Calculated properties

Task: estimate the r2SCAN with HSE06 band edges result for interstitial B in B-Ta2O5 [C2/c] (with the pure elements as reservoirs) (remark: a lower state may be missing; not checked against measurements).
Answer: formation energy with Fermi level in mid gap -3.35 eV and most stable charge with Fermi level in mid gap 3 e

Q: What does scalar-relativistic PBE0 give for an isolated neutral Ar–Se atom pair (state: lowest found, energy reference: free atoms) (remark: not checked against measurements)?
A: The interaction energy (3 Å apart) is 0.116 eV and the interaction energy (3.25 Å apart) is 0.039 eV.

Q: What does r2SCAN+rVV10 give for the band of the Si-Cl stretch of Cl bonded to Si (mixed with the motion of the slab's own bonds; 2 modes per cell) at the reacting site after the step SiH2Cl2(g) → SiH2Cl* + Cl* (at the two atoms of one dimer (bare Si and bare Si)) on otherwise H-terminated Si(001)-2×1 (cell covering 2.4 square nanometres) (remark: the product may have lower forms)?
A: The harmonic wavenumber (intensity-weighted mean) is 537 cm-1 and the harmonic wavenumber with D in place of H is 523 cm-1.

Task: estimate the LAK on r2SCAN geometries result for an O atom (of a hydroxyl; neighbours In at 2.17 Å (which has 6 O), In at 2.35 Å (6 O); H at 0.995 Å; 0.99 Å from the defect) at interstitial H (charge +1; as a hydroxyl; nearest metals In at 2.4 Å, In at 2.4 Å, In at 2.8 Å, In at 2.9 Å and In at 3.3 Å) in glassy In$_2$O$_3$ (remark: such values missed their lab check; a learned potential made the glass).
Answer: quadrupole coupling C_Q of ¹⁷O -4.44 MHz and field-gradient asymmetry η 0.37

Q: What does LAK on r2SCAN geometries give for an In atom (with a share of the trapped electrons; neighbours O at 2.08, 2.10 and 2.10 Å; nearest metal In at 2.83 Å; 3.16 Å from the defect) at an O vacancy holding one H (charge -1; as H on metal; the missing O was bonded to 2 In and 1 Ga; nearest metals Ga at 1.7 Å, In at 2.3 Å, In at 2.4 Å, Ga at 3.1 Å and In at 3.2 Å) in amorphous In-Ga oxide (In:Ga = 1:1) (remark: such values missed their lab check, which had only other elements; a learned potential made the glass; metals trap two of the electrons, and in HSE06 such forms are almost never as stable as charge +1)?
A: The quadrupole coupling C_Q of ¹¹⁵In is 325 MHz and the field-gradient asymmetry η is 0.19.

Task: estimate the DFT-r2SCAN result for a Zn atom (bonded to 4 O; 2.53 Å from the defect) at interstitial H (charge -1; as a hydroxyl; nearest metals Zn at 2.5 Å, Zn at 2.5 Å, Zn at 2.5 Å, Zn at 2.6 Å and Zn at 3.1 Å) in amorphous phase of In-Ga-Zn-O with 1:1:4 cation stoichiometry (remark: such values missed their lab check; a learned potential made the glass; metals trap two of the electrons, and in HSE06 such forms are almost never as stable as charge +1).
Answer: quadrupole coupling C_Q of ⁶⁷Zn 18.2 MHz and field-gradient asymmetry η 0.82

Task: estimate the r2SCAN+rVV10 result for m-phase ZrO$_2$ (P21/c) with a titanium content of 6.25% of all cations (polar-phase (001) in-plane lattice, ε$_∥$ = +3%, this phase in its lowest-energy epitaxial orientation, single quasirandom Zr$_{30}$Ti$_2$O$_{64}$ supercell).
Answer: monoclinic angle 99.4 degrees, volume per cation site 35.36 Å³ and mean in-plane stress (positive if tensile) 3.9 GPa

Task: estimate the transition-state theory on HSE06-D3(BJ)//r2SCAN+rVV10 result for the ligand transfer Cl* + BBr3 → Br* + BClBr2, which hands Br to a top Hf atom (originally bonded to 4 O and 3 Cl) on chlorinated m-HfO$_2$(-111) with 9.2 Cl/nm² (simulation cell with a 1.31 nm² cross-section parallel to the surface) (remark: r2SCAN+rVV10 missed its lab check on barriers; a lower path may exist; includes the strain of a crowded layer).
Answer: log10 of the rate of crossing the barrier in s⁻¹ (from the gas at 1 Torr, per free site, 150 °C) -11.4, log10 of the rate of crossing the barrier in s⁻¹ (from the gas at 1 Torr, per free site, 250 °C) -9.1, log10 of the rate of crossing the barrier in s⁻¹ (from the gas at 1 Torr, per free site, 350 °C) -7.5, log10 of the rate constant of crossing the barrier in s⁻¹ (from the adsorbed state, 150 °C) -5.6, log10 of the rate constant of crossing the barrier in s⁻¹ (from the adsorbed state, 250 °C) -2.3 and log10 of the rate constant of crossing the barrier in s⁻¹ (from the adsorbed state, 350 °C) 0.0

Task: estimate the RPBE result for nickel diffusion along the Σ5 (310)[001] symmetric tilt grain boundary in fcc aluminum (remark: the same calculation in r2SCAN missed its lab check).
Answer: migration barrier of the pair of substitutional Ni and a vacancy on Al sites (along [001]) 0.85 eV, migration barrier of the pair of substitutional Ni and a vacancy on Al sites (along [1-30]) 1.02 eV, migration barrier of the Ni interstitial or interstitialcy (along [001]) 0.81 eV and migration barrier of the Ni interstitial or interstitialcy (along [1-30]) 1.34 eV

Task: estimate the ωB97M-V/C-PCM//B3LYP-D4 with no outer waters and a literature proton hydration energy result for the aqueous half-reaction [MoOCl(OH)3(H2O)]⁻ + e⁻ ⇌ [MoCl(OH)5]²⁻ (remark: the same calculation in ωB97M-V/SMD missed its lab check).
Answer: standard reduction potential vs SHE -1.15 V

Q: What does r2SCAN+rVV10 give for a free-standing (110) film of 3 cation layers cut from α-PbO2-type (Pbcn) SnO2 (indexed on a 4.7 × 5.7 × 5.2 Å cell, bare) (remark: not checked against measurements)?
A: The spacing between cation layers 1 and 2 (counted from the surface, mean of both faces) is 3.612 Å.

Q: What does LAK ΔSCF on r2SCAN geometries give for an O atom (neighbours Ga at 1.85 Å (which has 4 O), Ga at 1.88 Å (4 O), Ga at 1.89 Å (4 O)) in amorphous InGaZnO4 (cooled at 3 K/ps) (defect-free, quenched sample 5) (remark: not checked against measurements; a learned potential made the glass)?
A: The core-level O 1s binding-energy shift (relative to its element's mean in the defect-free film) is 0.58 eV.

Task: estimate the RPBE ΔSCF on r2SCAN+rVV10 geometries result for a surface Ir atom (bonded to 9 Ir, and to O of the adsorbate; 1.2 Å below the adsorbate-free surface's top heavy atom) beside intact adsorbed OH on Ir(111) slab with a p(2×2) array of O adatoms in threefold fcc positions (¼ monolayer) (coverage = 0.98/nm2).
Answer: core-level Ir 4f7/2 binding energy (from the Fermi level, calibrated to one measured line) 60.79 eV and core-level Ir 4f7/2 binding-energy shift (relative to the substrate's own line) -0.01 eV

Q: What does DFT-HSE06 give for Ru$_\text{i}$ in corundum (Al$_2$O$_3$) (total magnetic moment 2 μB for q = 0 and 1 μB for q = -1) (remark: the spin is unsure; one charge is never the lowest (negative U))?
A: The mass-weighted displacement ΔQ between the charge states (0/-1) is 11.08 amu^½ Å and the largest displacement of an atom between the charge states (0/-1) is 0.95 Å.

Q: What does HSE06 (partly with r2SCAN force constants) + T-matrix and Boltzmann transport give for Sb on B's site in cubic BAs [F-43m] (neutral, 1e20 defects/cm³) (remark: the same calculation in r2SCAN missed its lab check; rough, as its electronic state depends on the k-points; rough, as an atom is too loosely held to be harmonic; the force constants are rough)?
A: The lattice thermal conductivity at 200 K is 101 W/(m K), the lattice thermal conductivity at 400 K is 84.7 W/(m K) and the lattice thermal conductivity at 600 K is 74.8 W/(m K).

Q: What does r2SCAN-D4//PBE0-D3(BJ) give for the gas-phase reaction SiMeCl3 → SiCl3 + Me?
A: The bond dissociation enthalpy at 298 K is 361.5 kJ/mol.

Q: What does RPBE//rev-vdW-DF2 give for the reaction H2* → 2 H* on Si-terminated tetragonal MoSi2(112) precovered with 3.2 CH per nm² (1.24 nm² cell) (remark: the surface itself rearranges; it binds differently on the clean surface)?
A: The energy of the transition state less that on the clean surface, both relative to the gas is -0.12 eV.

Task: estimate the r2SCAN+rVV10//rev-vdW-DF2 result for the reaction AlCpCl2* → AlCl2* + (Cp)* on Al-terminated γ-TiAl(110) (remark: the same calculation in rev-vdW-DF2 missed its lab check; the slab's lower magnetic state isn't used).
Answer: activation barrier from the adsorbed reactant 0.43 eV and energy of the transition state relative to the gas-phase reactant -1.60 eV

Task: estimate the rev-vdW-DF2//r2SCAN+rVV10 result for the etch step CH3Cl(g) → CH3 (on 1 Ti) + Cl (on 1 Ti) (CH3Cl breaking its C-Cl bond) on bare C54-TiSi2(001) (1.57 nm² cell) (remark: not checked against measurements; its electronic state is in doubt; the surface is metastable, as it has a lower form).
Answer: adsorption energy before reaction (negative if bound) -0.76 eV

Q: What does DD-RSH-CAM give for Ru on Si's site in 4H-SiC [P63mc] (on the 2b site with 4 C neighbours at a mean 1.89 Å)?
A: The distance from the Ru atom to its nearest neighbour, C (charge -1) is 1.99 Å and the displacement of the Ru atom from the lattice site (charge -1) is 0.02 Å.

Task: estimate the optB88-vdW//r2SCAN+rVV10 result for pentakis(dimethylamido)tantalum adsorbed on a full inhibitor layer of (dimethylamino)trimethylsilane (bound by SiMe3(NMe2) → SiC5H14N* + ½ H2; 2.0 per nm²) on W (110), bare (cell footprint 1.48 nm²) (remark: not checked against measurements).
Answer: molecular adsorption energy (negative if bound) -0.85 eV

Q: What does r2SCAN with HSE06 band edges give for Gd on Zr's site in PbZrO3 [Pbam] (in the growth that favours it most, with chemical potentials relative to the elements of -7.91 eV for Gd and -9.04 eV for Zr) (remark: the guest's 4f shell is frozen; not checked against measurements)?
A: The formation energy with Fermi level at valence band top (charge -1) is 2.14 eV and the formation energy with Fermi level in mid gap is 0.22 eV.

Q: What does rev-vdW-DF2 give for H$_2$_ads → 2 H_ads on Ru(0001) (CO precoverage = 9.8 nm⁻²) (1.02 nm² of surface per periodic cell)?
A: The H-H distance in the transition state (breaking bond) is 1.18 Å, the magnitude of the transition state's imaginary frequency (rigid slab) is 806 cm-1, the net Bader charge on the adsorbate in the transition state is -0.09 e and the zero-point correction to the forward barrier is -0.09 eV.

Q: What does DFT (LDA) give for HfO$_2$ in the tetragonal P42/nmc phase with 12.5% lutetium and 12.5% tantalum substitution on the cation sublattice (fully relaxed Hf$_{24}$Lu$_4$Ta$_4$O$_{64}$ supercell, one special quasi-random structure) (remark: the same calculation in r2SCAN+rVV10 missed its lab check)?
A: The mean static permittivity (at fixed strain) is 36.6, the lowest principal static permittivity (at fixed strain) is 25.9, the middle principal static permittivity (at fixed strain) is 40.7 and the highest principal static permittivity (at fixed strain) is 43.3.